crystal, symmetry, system, theory, remark, isotropic hyperfine parameter a for ²⁷Al [MHz], ²⁷Al anisotropic hyperfine constant b (A∥ = a + 2b) [MHz]
α-Al2O3, R-3c, "C on Al's site next to F on O's site, charge +3, spin 1/2, about C1 symmetry, nucleus: Al with 6 O at 1.83 to 2.00 Å, 1.88 Å from the atom with the most spin", hybrid DFT (HSE06), the isotropic part lacks core polarization, -25.1, 1.01
wurtzite AlN, "P6₃mc, no. 186", "Hf-H pair (Hf(Al)–Hᵢ), charge -1, spin 1/2, about C1 symmetry, nucleus: Al with 4 N at 1.88 to 1.90 Å, 3.2 Å from the atom with the most spin", DD-PBE0 on HSE06 geometries, the isotropic part lacks core polarization, 26.8, 1.16